{"compound": "pristine Co(0001)", "system": "reaction [C2H3O2]* + CoCp2 → C5H5* + [C2H3O2]Co(C5H5)* (CoCp2 = bis(cyclopentadienyl)cobalt) at a full inhibitor layer of acetic acid (bound by AcOH → C2H3O2* + ½ H2; 6.8 per nm²), less one molecule per cell,, 1.47 nm² supercell", "method": "r2SCAN+rVV10", "remark": "an unconfirmed saddle", "length of the reacting Co–O bond in the transition-state structure [Å]": 2.93, "TS Co–C distance (reacting, shortest of 6) [Å]": 2.03, "largest of 6 reacting Co–C interatomic distances at the saddle point [Å]": 3.15}
{"compound": "methyl-functionalized amorphous SiO2 (model of SiOCH) with 2.8 Si-CH3/nm² and 1.4 OH/nm²", "system": "reaction CoCp(CO)2 → Co(C5H5)(CO)* + CO (CoCp(CO)2 = dicarbonyl(cyclopentadienyl)cobalt) at a full inhibitor layer of acetic acid (bound by AcOH + OH* → C2H3O2* + H2O; 0.7 per nm²), 1.45 nm² supercell", "method": "r2SCAN+rVV10", "remark": "one patch of a glass that a learned potential made; the slab may have a lower form", "length of the reacting Co–O bond in the transition-state structure [Å]": 2.10, "length of the reacting Co–C bond in the transition-state structure [Å]": 2.70}